When Pt₃CuAl₄ in R3, rhombohedral is calculated with DFT-LDA, the volume per atom is 13.9 Å^3/atom.
When InGaN₂ in P3m1, trigonal (+3% uniaxial strain along [11-20]) is calculated with GFN1-xTB (tight binding), the volume per atom is 15.2 Å^3/atom.